{"formula": "Na2BrI", "sg": "Imma", "xc": "evGW0@r²SCAN", "calculated energy band gap [eV]": 6.30}
{"formula": "tetragonal TiTaCo4Ag2", "sg": "P-4m2, No. 115", "xc": "MACE-MPA-0 (machine-learned potential)", "remark": "without LO-TO splitting", "highest-frequency Γ mode without LO–TO splitting [cm-1]": 256}
{"formula": "rhombohedral Sr2AuAl", "sg": "R3m, No. 160", "xc": "vdW-DF-cx", "remark": "doubtful: it includes the strain energy of another functional's geometry", "E_f [eV per atom]": -0.45}
{"formula": "Sc3RuCoGa4", "sg": "P-6", "case": "-0.8% biaxial strain in the (0001) plane", "xc": "DFT (r2SCAN)", "out-of-plane strain normal to (0001) [%]": 0.946}
{"formula": "cubic Zn4P6N12S", "sg": "I-43m, No. 217", "xc": "PET-OMat-S (machine-learned potential)", "volume [A^3/atom]": 12.2}
{"formula": "Ba2PbS3", "sg": "P-3m1", "xc": "DFT (PBEsol)", "volume [A^3/atom]": 29.7}
{"formula": "Mn3Fe3PdNi", "sg": "Cmcm", "case": "at 3 GPa", "xc": "DFT (PBEsol)", "cell parameter a [Å]": 7.991, "lattice constant b [Å]": 8.042, "c [Å]": 5.810, "D_calc [g/cm3]": 8.849, "average nearest-neighbor distance [Å]": 2.444, "shortest Ni–neighbor distance in the first coordination shell [Å]": 2.412}
{"formula": "BaMg2Pd", "sg": "Cmcm", "xc": "GAM", "remark": "doubtful: it includes the strain energy of another functional's geometry", "E_f [eV per atom]": -0.19}